First-principles data

compound, symmetry, system, method, remark, result, expt.
Pt3S2Se4, C2/m, C2/m order with 39% unlike pairs, PET-OMAD-S (machine-learned potential), doubtful: it includes the strain energy of another functional's geometry, relative energy vs. the C2/m ordering with 50% heteroatomic pairs -0.825 meV/atom, -
In5AlN6, P31m, -, DFT-PBE, -, volume per atom 15.0 Å³/atom, -
spinel Y2CdSe4, Fd-3m, +0.75% shear strain between [110] and [001], DFT-r2SCAN, -, ⟨dNN⟩ 2.726 Å; minimum first-shell coordination distance d_min of Se 2.671 Å; largest Se–ligand distance in the first coordination shell 2.860 Å, -
3C-SiC, -, -, SevenNet-l3i5+D3(BJ) (machine-learned potential), -, ΔE relative to R3m -1.39 meV/atom, -
VZrTe8, P422, -, DFT-r2SCAN, -, net spin moment 0.12 μB per atom, -
Cu2Se, Pn-3m, -, PBEsol+D3(BJ), -, hole eff. mass (directional harmonic avg.) 0.664 m0; C11 55.49 GPa; C12 62.09 GPa; C44 -11.75 GPa, "Cu2Se (phase not stated): hole mass = 0.5 m_e (300 K, approximate)"
ordered Hf0.5Zr0.5Si, Pmc21, +2.4% shear strain between [001] and [010], DFT-r2SCAN, -, density of states within about 0.2 eV of the Fermi energy 0.230 states/eV per atom, -
NaLaOS, P4/nmm, -, MS2, -, me* 0.52 m0, -
YMoSe3, P3m1, +3.6% biaxial strain in the (0001) plane, DFT-PBE, -, density of states within about 0.2 eV of the Fermi energy 0.450 states/eV per atom; spin polarization near the Fermi level -40.89 %; largest single-site spin moment (m_max) 1.354 Bohr magnetons, -
SnPbO2, -, isolated sheet, DFT-PBEsol, doubtful, E_vac − E_VBM 5.00 eV, -
RbInPdO3, Imm2, -, DFT-PBEsol, -, E_form -0.89 eV atom⁻¹, -
TaNbC2, P-6m2, -1.6% biaxial strain in the (0001) plane, DFT-PBEsol, -, density of states within about 0.2 eV of the Fermi energy 0.745 states/eV per atom; ⟨vF⟩ 3.685 10⁵ m/s, -